| formula | space group | case | method | remark | work function [eV] |
|---|---|---|---|---|---|
| Ti2Mo5 | R-3m | (0001) surface, 12.7 Å film | HSE06 | - | 3.95 |
| (1 0 0) tetragonal La₂Mg₅Sc surface | I4/mmm | film 10.0 angstroms in thickness | r2SCAN | doubtful: the cells may differ in a second way, such as a distortion that only some of them made, so their differences needn't come from the stated change | 3.46 |
| (1 1 0) tetragonal Fe₂InTi surface | P4/mmm | film 6.4 angstroms in thickness | PBEsol | doubtful | 4.58 |
| (1 0 1) tetragonal Mg₂Pt surface | I4/mcm | film 10.5 angstroms in thickness | HSE06 | - | 3.79 |
| (1 0 0) tetragonal SbSc₄Te₃ surface | I4/mmm | film 14.5 angstroms in thickness | PBEsol | - | 3.50 |
| (112̄0) rhombohedral CaNbO₃ surface | R3c | film 5.6 angstroms in thickness | r²SCAN+D3(BJ)-ATM | - | 2.66 |
| Co₅Pt₄ | - | (110)-oriented film, ~11 Å thick ({100} of the parent cubic lattice), outermost Co replaced by Fe | PBEsol | - | 5.20 |
| (0 1 0) monoclinic BiCsN surface | C2/m | film 8.1 angstroms in thickness | r²SCAN+SOC | - | 2.32 |
| (0 0 1) orthorhombic MoV₃ surface | Cmcm | film 8.6 angstroms in thickness | r²SCAN+D3(BJ) | - | 4.81 |
| Bi₂CSc₂Ti₂ | - | (001)-oriented film, ca. 15 Å thick, in the ordered crystal's own setting, outermost Sc sites occupied by Hf | r2SCAN | doubtful | 3.41 |
| Co2Si3 | P-3m1 | (0001) surface, 13.9 Å film | r2SCAN | - | 4.83 |
| Ag₄Se₅Sn | - | (001)-oriented film, ca. 8 Å thick, outermost tin exchanged for titanium | SOGGA | - | 5.61 |
| CuSSc₂ | - | (110)-oriented film, with a thickness of about 10 Å, orientation given in the ordered crystal's own axes | HSE06 | - | 2.98 |
| IrPtGe4 | I41/amd | (110) surface, 4.2 Å film | r²SCAN+rVV10+SOC | - | 4.68 |
| (1 1 0) tetragonal Pd₄RuTi₃ surface | P4/mmm | film 11.2 angstroms in thickness | optB88-vdW | - | 4.57 |
| (1 0 0) tetragonal Rh₂SnY surface | I4/mmm | film 11.1 angstroms in thickness | r2SCAN | doubtful | 3.63 |